First-principles data

When monoclinic ordered Ba0.2Ca0.8Te0.2Se0.8 in C2/m, #12 is calculated with hybrid DFT (HSE06), the average distance from Te to its 6 nearest neighbors is 3.147 Å and the average distance from Se to its 6 nearest neighbors is 3.077 Å.
We ran DFT (r2SCAN) on Na2LaSbTe3S in Pm and found that its average distance from Te to its 6 nearest neighbors is 3.223 Å and its average distance from S to its 6 nearest neighbors is 3.015 Å.